DFT results

ZnTe, doped with 10^18.8 cm⁻³ P, grown at 1000 °C with anion share 0.3; HSE (33% exact exchange) defect energies in mass action; log₁₀ of the free-hole density nh in cm⁻³: 18.80; log10 of the compensating charge density in cm⁻³: 15.98
CdTe, doped with 10^17.5 cm⁻³ P, grown at 480 °C with anion share 0.3; VASP (PBEsol with hybrid band edges); log₁₀ of the free-hole density nh in cm⁻³: 17.07; log10 of the solid solubility limit in atoms/cm³: 16.66; supersaturation expressed as a chemical potential difference: 0.215 eV
SnSe (dopant: Na, doping density: 10^17/cm³, growth: 490 °C at anion share 1); VASP (PBEsol); log₁₀ of the free-hole density nh in cm⁻³: 20.08; acceptor binding energy: 0.00147 eV; log10 of the compensating charge density in cm⁻³: 13.33; supersaturation expressed as a chemical potential difference: -0.711 eV
nitrogen-doped MgTe containing 10 mol% ZnTe, with a dopant concentration of 10^19.4 cm⁻³, after growth in 10^0 bar of hydrogen at 300 °C and anion share 0.7; VASP (PBEsol with hybrid band edges); log₁₀ of the free-hole density nh in cm⁻³: 11.52; log10 of the compensating charge density in cm⁻³: 12.74; supersaturation expressed as a chemical potential difference: 0.569 eV
ZnSe (dopant: Li, doping density: 10^17.05/cm³, growth: 720 °C at anion share 1); HSE (33% exact exchange) defect energies with mass action; log₁₀ of the free-hole density nh in cm⁻³: 16.93; log10 of the compensating charge density in cm⁻³: 15.65; supersaturation expressed as a chemical potential difference: -0.540 eV
WSe2 (dopant: Ta, doping density: 10^19.3/cm³, growth: 950 °C at anion share 0.6); our DFT code (r²SCAN); log₁₀ of the free-hole density nh in cm⁻³: 18.86; acceptor binding energy: 0.0911 eV; log10 of the solid solubility limit in atoms/cm³: 20.92; supersaturation expressed as a chemical potential difference: -0.858 eV
MoS2, doped with 10^20.67 cm⁻³ Nb, grown at 1100 °C with anion share 0.95; our DFT code (r²SCAN); log₁₀ of the free-hole density nh in cm⁻³: 20.67; supersaturation expressed as a chemical potential difference: -0.105 eV
ZnTe–CdTe alloy (10% CdTe) doped with P to 10^19.3 cm⁻³, grown at 1000 °C, anion share 0.42 and a hydrogen partial pressure of 10^0 bar, with a post-growth anneal at 400 °C; our DFT code (r²SCAN); log₁₀ of the free-hole density nh in cm⁻³: 19.30; acceptor binding energy: 0.0452 eV; log10 of the compensating charge density in cm⁻³: 13.48; supersaturation expressed as a chemical potential difference: -0.481 eV
GaAs (dopant: Zn, doping density: 10^20.56/cm³, growth: 1000 °C at anion share 0.6); VASP (PBEsol); log₁₀ of the free-hole density nh in cm⁻³: 20.56; log10 of the compensating charge density in cm⁻³: 16.91; log10 of the solid solubility limit in atoms/cm³: 20.89; supersaturation expressed as a chemical potential difference: -0.242 eV
GaSe (dopant: Zn, doping density: 10^18.1/cm³, growth: 900 °C at anion share 1); VASP (PBEsol with hybrid band edges); log₁₀ of the free-hole density nh in cm⁻³: 15.70; log10 of the compensating charge density in cm⁻³: 17.48; supersaturation expressed as a chemical potential difference: 0.00613 eV
4H-SiC:Al ([Al] = 10^19.2 cm⁻³, growth temperature 1600 °C, anion share 1); HSE06 defect energies with PBEsol corrections in mass action; log₁₀ of the free-hole density nh in cm⁻³: 18.01; log10 of the compensating charge density in cm⁻³: 14.95; log10 of the solid solubility limit in atoms/cm³: 19.47; supersaturation expressed as a chemical potential difference: -0.184 eV
BP doped to 10^18.78 cm⁻³ with beryllium, grown at 900 °C in 10^−1 bar of hydrogen with the anion chemical potential a fraction 0.5 of the way from the anion-poor to the anion-rich limit, and subsequently annealed at 700 °C; our DFT code (r²SCAN); log₁₀ of the free-hole density nh in cm⁻³: 18.56; log10 of the solid solubility limit in atoms/cm³: 18.62; supersaturation expressed as a chemical potential difference: 0.0714 eV